Computed values

## Ga2TeSe (P-3m1), P-3m1 order with 10% unlike pairs
vdW-DF-C09 results
remark: doubtful: it includes the strain energy of another functional's geometry
energy relative to the P-6m2 ordering with 30% unlike pairs: -0.019 meV atom⁻¹

## MoSSe (P-3m1), P-3m1 order with 10% unlike pairs
PBE+D3(BJ) results
energy relative to the P-6m2 ordering with 30% unlike pairs: -2.290 meV atom⁻¹

## TaPI (P3m1)
PET-MAD-S 1.6 (machine-learned potential) results
remark: doubtful: it includes the strain energy of another functional's geometry
energy relative to the P-6m2 ordering with 30% unlike pairs: -197.6 meV atom⁻¹